Formula; Symmetry; Method; E_f [eV/atom]
Mg3HfBe2B26; P1; r²SCAN+rVV10; -0.1
Ba2 Nb2 O7; No. 74; r²SCAN+rVV10; -3.2
CaNi5In; R-3m; r²SCAN; -0.2
Cd5 Ge2 N10 Sn3; No. 33; r²SCAN; 0.0